Computed values

Au₈Ag₃Al₂ [Cmmm, no. 65], (010) facet, 7.5 Å slab / DFT-PBEsol / surface energy per unit area 1.2 J/m^2
Ni₃AgIn₂ [P6̄m2, no. 187], silicon at the indium position (SiIn) (6-fold site), 1-in-12 replacement / r2SCAN+rVV10+SOC / D(E) averaged from about 0.4 eV below to about 0.4 eV above EF 0.679 states/eV per atom